Simulation summary

At the HSE06 on r2SCAN geometries level, an O atom (bonded to 2 In, 1 Ga and 1 Zn; 3.93 Å from the defect) at interstitial H (charge -1; as a hydroxyl; nearest metals Ga at 2.4 Å, Ga at 2.4 Å, Zn at 2.6 Å, Zn at 3.1 Å and Zn at 3.1 Å) in amorphous form of InGaZnO4 (remark: such values missed their lab check; a learned potential made the glass; metals trap two of the electrons, and in HSE06 such forms are almost never as stable as charge +1; includes a lasting rearrangement of the glass) shows a quadrupole coupling C_Q of ¹⁷O of 3.00 MHz.